DFT (r2SCAN) predicts that hexagonal RbGe$_3$TaO$_9$ (No. 188) has a maximum phonon wavenumber of 991 cm^-1, a phonon band center of 385 cm^-1, a Debye temperature from the mean phonon frequency of 739 K, a max. phononic bandgap width of 162 cm^-1, a vibrational zero-point energy of 71.6 meV atom⁻¹ and a constant-volume specific heat (Cv, 298 K) of 0.408 J/(g K).
DFT (r2SCAN) predicts that trigonal CaAl$_2$C$_2$ (No. 164) has a maximum phonon wavenumber of 757 cm^-1, a highest LO phonon frequency at Γ of 757 cm^-1, a phonon band center of 410 cm^-1, a Debye temperature from the mean phonon frequency of 787 K, a max. phononic bandgap width of 0 cm^-1 and a vibrational zero-point energy of 76.3 meV atom⁻¹.
r2SCAN+rVV10 predicts that monoclinic CaSb$_2$F$_8$ (No. 12) has a maximum phonon wavenumber of 602 cm^-1 and a highest LO phonon frequency at Γ of 602 cm^-1.
DFT (r2SCAN) predicts that La2Pt2O7 (Fd-3m) has a maximum phonon wavenumber of 621 cm^-1, a highest LO phonon frequency at Γ of 614 cm^-1, a phonon band center of 338 cm^-1, a Debye temperature from the mean phonon frequency of 648 K, a max. phononic bandgap width of 55 cm^-1 and a vibrational zero-point energy of 62.8 meV atom⁻¹.